DFT results

| Compound | Symmetry | System | Functional | Result |
|---|---|---|---|---|
| Mg2CdS2Se(010) surface | No. 36 | 3.6 Å slab | PBEsol | calculated band gap 2.93 eV |
| CoBr2 | P-3m1 | sheet, 4 layers | vdW-DF-cx+U+SOC | largest spin moment on one atom 2.639 μB; largest orbital moment on one atom, in size 0.151 μB |
| Na3AlAs2 | No. 72 | neutral Al-site vacancy (V(Al)), 48-atom supercell | HISS | net spin moment of the cell 3 μB; largest spin moment on one atom 0.377 μB |
| Sc2O | P-3m1 | (11-20) surface, 8.0 Å film | r²SCAN | work function 3.24 eV |
| GaBi3 | Pm-3m | - | HSE06 | calculated band gap 0.00 eV |
| Ta2Nb4CN5 | No. 187 | neutral antisite Nb on the Ta sublattice (Nb(Ta)), 48-atom supercell | r²SCAN | density of states within about 0.4 eV of the Fermi level 0.280 states/eV per atom |
| ScHf2N3 | P-3m1 | Zr substituting for Hf, 1 in 8 | HSE06 | density of states within about 0.4 eV of the Fermi level 0.226 states/eV per atom |
| SrMg6Au4 | No. 187 | neutral Mg-site vacancy (V(Mg)) (12-fold site), 33-atom supercell | r²SCAN | density of states within about 0.4 eV of the Fermi level 0.395 states/eV per atom |